[HSE06 ΔSCF on r2SCAN+rVV10 geometries] adsorbate-free β-Ga2O3(010), surface Ga atom (bonded to 3 O, and to Cl of the adsorbate; 0.1 Å below the adsorbate-free surface's top heavy atom; one of 4 alike) beside reacted SiCl4 (split into Cl2Si (on O) and 2 × Cl (on Ga)), coverage 0.73 per nm² (remark: its lab check passed, but had no case like this; the surface is metastable, as it has a lower form; other products may be lower): core-level Ga 2p3/2 binding-energy shift (relative to the substrate's own line) = 0.42 eV